First-principles data

Task: estimate the PBEsol result for YAgSe2 (space group P3m1) (remark: without LO-TO splitting).
Answer: top optical phonon 209 cm-1